Simulation summary

Crystal, Symmetry, Theory, Bulk modulus [GPa]
K2SbCl3F2, P212121, r2SCAN meta-GGA, 17
monoclinic ErLiP4O12, "C2/c, no. 15", r2SCAN meta-GGA, 62
YPt5Al2, I4/mmm, r2SCAN meta-GGA, 190
tetragonal PdSm2BaO5, "P4/mbm, no. 127", r2SCAN meta-GGA, 140
orthorhombic Al9Pt3Ca2, "Cmcm, no. 63", r2SCAN meta-GGA, 117
tetragonal Pt4LaCa3, "P4/mmm, no. 123", r2SCAN meta-GGA, 81
tetragonal Zn3AgLa2Ge4, "P-4m2, no. 115", r2SCAN meta-GGA, 82
tetragonal PtMgBa, "P4/nmm, no. 129", r2SCAN meta-GGA, 33
AgIn5Te8, C2, r2SCAN+rVV10, 29
monoclinic Zn3Au2La2, "C2/m, no. 12", r2SCAN meta-GGA, 75
monoclinic AuTlCl4, "C2/c, no. 15", r2SCAN+rVV10, 19
MgAgBi, F-43m, r2SCAN+rVV10, 61
Zr2NbB6, P6/mmm, r2SCAN meta-GGA, 259
orthorhombic IrCuSiS4, "Imma, no. 74", r2SCAN meta-GGA, 118
Zr2CBi, P63/mmc, r2SCAN meta-GGA, 128
orthorhombic Al5Ru6As, "Immm, no. 71", r2SCAN meta-GGA, 226